DFT results

HSE06 gives a neutral C vacancy in a sheet of CuNiC₄N₄ (cell size N_atoms = 20) a computed E_gap (HOMO-LUMO) of 1.966 eV, a total spin magnetic moment of the cell of 2 μ_B and a maximum spin magnetic moment on a single atom of 0.719 μ_B.
HSE06 gives a neutral O vacancy (next to 1 Mo, 1 Nb and 1 V) in NbMo₂VO₈ [Cmmm] (cell size N_atoms = 24) (remark: not the ground state; doubtful) a total spin magnetic moment of the cell of 6 μ_B and a maximum spin magnetic moment on a single atom of 1.942 μ_B.
PBEsol gives Y₂C₃N₆ [C2/m] a computed largest gap near EF of 2.361 eV and a computed E_gap (HOMO-LUMO) of 2.361 eV.
PBEsol gives ScRh2PtB [P2/m] an electronic density of states near the Fermi level (within about 0.4 eV) of 0.163 states/eV per atom.
BEEF-vdW predicts that the (100) surface of Sr3Cu2Ga7 [C2/m] (4.6 Å film) (remark: doubtful) has an electronic density of states near the Fermi level (within about 0.2 eV) of 0.548 states/eV per atom.
HSE06 gives Cu₅NiPt₄ [C2/m] an electronic density of states near the Fermi level (within about 0.2 eV) of 0.324 states/eV per atom, a spin polarization near the Fermi level of -18.00 % and a maximum spin magnetic moment on a single atom of 1.406 μ_B.
PBEsol gives a Ni substitutional on Co in AlCoRuTa [F4̄3m] (site fraction 1/8) an electronic density of states near the Fermi level (within about 0.4 eV) of 0.627 states/eV per atom, a spin polarization near the Fermi level of 25.21 %, a total spin magnetic moment of the cell of 5.823 μ_B and a maximum spin magnetic moment on a single atom of 0.812 μ_B.
LDA+U predicts that CoAuF₆ [P1̄] has a maximum spin magnetic moment on a single atom of 3.069 μ_B.
r2SCAN+rVV10 gives PbSr₇O₈ [Fm3̄m] an average volume per atom of 17.1 A^3/atom.
r2SCAN+rVV10 predicts that AlIn₅As₂P₂Sb₂ [Pm] (remark: doubtful: it includes the strain energy of another functional's geometry) has a mixing energy relative to In₅AlP₄Sb₂ and In₅AlAs₄Sb₂ in the Pm structure of 2.193 meV per atom.
SOGGA predicts that a freestanding sheet of ReW₂S₅Se [Cm] (1L) has a computed energy band gap of 0.00 eV.
r²SCAN predicts that neutral Sc on the Y site in Al₃Cu₂NiScY₂ [Amm2] (cell size N_atoms = 36) has an average outward displacement of the defect's nearest neighbors of -0.071 Å and a largest atomic shift in the host crystal of 0.116 Å.
rMS-RPBEl gives a neutral N vacancy (next to 2 Hf and 4 Ti) in Hf3ZrTi2N6 [P4/mmm] (48-atom cell, from the pure elements) (remark: doubtful: it includes the strain energy of another functional's geometry) a defect formation energy of 2.49 eV.
r2SCAN+rVV10 gives Mn substituting for Sn in IrSn2 [Fm-3m] (1 in 16) an electronic density of states near the Fermi level (within about 0.4 eV) of 0.439 states/eV per atom, a spin polarization near the Fermi level of 5.19 %, a total spin magnetic moment of the cell of 3.706 μ_B and a maximum spin magnetic moment on a single atom of 4.165 μ_B.
HSE06 gives S substituting for O in Ra2YOsO6 [Fm-3m] (1 in 18) (remark: not the ground state) a computed largest gap near EF of 1.568 eV, a computed E_gap (HOMO-LUMO) of 1.568 eV, a total spin magnetic moment of the cell of 9 μ_B and a maximum spin magnetic moment on a single atom of 2.194 μ_B.
HISS+SOC gives La2ZnPtO6 [R-3] a computed energy band gap of 4.49 eV.
r2SCAN+rVV10 predicts that a Pb substitutional on Ge in Ge₂N₂O [Cmc2₁] (site fraction 1/12) has a computed largest gap near EF of 2.480 eV and a computed E_gap (HOMO-LUMO) of 2.480 eV.
HISS gives HgBeS₂(0 1 0) surface [Pmn2₁] (22.9-Å-thick slab) an ionization potential (IP) of 6.25 eV.
r²SCAN gives Al3B4N7 [R3m] a heat of formation of -1.12 eV/atom.
PBEsol predicts that Ga5PAs3Sb [Cm] has a direction-averaged hole mass mh (harmonic mean) of 0.067 m_0.
PBEsol gives Fr₂TeS₂ [Cmc2₁] (remark: without LO-TO splitting) a highest Γ-point phonon frequency of 328 1/cm.
r²SCAN gives an In substitutional on Mg (site 1 of 2) in ordered Mg₀.₂₅Cd₀.₅Zn₀.₂₅O [Cm] (site fraction 1/4) an a of 12.51 Å, a b of 3.423 Å, a lattice parameter c of 12.01 Å, an average of the 4 shortest interatomic distances from the doping site of 2.087 Å and a volumetric strain based on volume per atom of 2.030 %.
PBEsol gives a Lu substitutional on Ca in powellite (MoCaO₄) (site fraction 1/8) (remark: doubtful: the moment doesn't fit the electron count, so bands are partly filled on this k-mesh) a total spin magnetic moment of the cell of 0.782 μ_B and a maximum spin magnetic moment on a single atom of 0.143 μ_B.
LDA gives NiRuMoW [Pmm2] an electronic density of states near the Fermi level (within about 0.4 eV) of 0.973 states/eV per atom.
PBEsol predicts that RhPbBaGe₂ [Fmm2] has a bulk elastic modulus of 79 GPa.
PET-OMAD-S (machine-learned potential) predicts that ordered Cu₂SiTe₀.₅Se₂.₅ [P1] has an average volume per atom of 21.1 A^3/atom.
LDA gives a Cd substitutional on Ni in A15 NiV₃ (site fraction 1/8) (remark: doubtful: it includes the strain energy of another functional's geometry) a substitution energy of 2.16 eV.
r2SCAN+rVV10 gives Ru₂YbSi₂(1 0 0) surface [I4/mmm] (8.3-Å-thick slab) a work function φ of 4.40 eV.
r²SCAN predicts that NbGdO₄ [P2/c] has a total magnetic moment per atom of 1.17 Bohr magnetons per atom.
vdW-DF3-opt1 predicts that WTaN₂ [P3m1] has an electronic density of states near the Fermi level (within about 0.4 eV) of 0.599 states/eV per atom.
HSE06 predicts that Cu₂Ag₇(1 0 0) surface [P1̄] (14.4-Å-thick slab) has a computed energy band gap of 0.00 eV.
HISS gives a Sc substitutional on Al (site 2 of 5) in Al₃Ti [I4/mmm] (4.17% Sc doping) an electronic density of states near the Fermi level (within about 0.4 eV) of 0.335 states/eV per atom.